1. bare (100) face of TiN, reaction Ru(EtCp)2 → C14H17Ru* + H* (by C-H scission, on the surface's metal atoms; Ru(EtCp)2 = bis(ethylcyclopentadienyl)ruthenium) at a full inhibitor layer of p-toluidine (bound by toluidine → C7H8N* + ½ H2; 5.6 per nm²), lateral cell area: 1.78 nm²: rev-vdW-DF2//r2SCAN+rVV10 (remark: not checked against measurements; a surface atom is drawn up, over an unknown barrier; from a constrained structure, not a true saddle; its electronic state is in doubt) ΔETS (vs. separated reactants) 6.79 eV, transition-state energy relative to the adsorbed state 7.31 eV, inhibitor-induced shift in transition-state energy (inhibited minus uninhibited surface, each at its best site) 6.31 eV
2. pristine W(110), reaction Ru(EtCp)2 → Ru(EtCp)* + EtCp* (Ru(EtCp)2 = bis(ethylcyclopentadienyl)ruthenium) at a full inhibitor layer of butanethiol (bound by BuSH → C4H9S* + ½ H2; 6.1 per nm²), less one molecule per cell,, lateral cell area: 1.48 nm²: rev-vdW-DF2//r2SCAN+rVV10 (remark: not checked against measurements; a structure isn't fully relaxed; from a constrained structure, not a true saddle; the reference layer relaxed to a lower form) ΔETS (vs. separated reactants) 4.62 eV, transition-state energy relative to the adsorbed state 5.16 eV, inhibitor-induced shift in transition-state energy (inhibited minus uninhibited surface, each at its best site) 7.51 eV